formula; space group; theory; transverse speed of sound in a polycrystal [km/s]; elastic Debye temperature [K]
Ru2Ni3PtAl6; Cm, no. 8; PET-OMat-S (machine-learned potential); 3.080; 436.4
Cs2PtCl5F; I4mm; PBEsol; 1.239; 134.2
Mg2ZnHgSTe3; Pmm2, no. 25; PET-MAD-S 1.6 (machine-learned potential); 1.812; 195.0
HfGeZrTiO8; I-4, no. 82; PBEsol; 2.671; 412.1
Ba3Sr; Fm-3m, no. 225; PBEsol; 1.291; 111.2
Al2InGa3As2N4; P1, no. 1; PET-MAD-S 1.6 (machine-learned potential); 3.613; 487.9
YAlIn2N4; Cmmm, no. 65; PW91; 3.667; 523.5
Na4Ag4SeSTe2; I4mm, no. 107; PET-MAD-S 1.6 (machine-learned potential); 1.699; 198.3
Ni2CuAu5; P2/m, no. 10; EAM (force field); 1.493; 203.5
Zr2InN3; Immm, no. 71; MACE-MPA-0 (machine-learned potential); 3.192; 458.9
Mg2Zn2SnSiO8; Imm2, no. 44; rigid-ion Morse (force field); 3.216; 489.2
Mg3TeSe2; Cmc21, no. 36; MACE-MPA-0 (machine-learned potential); 2.174; 235.6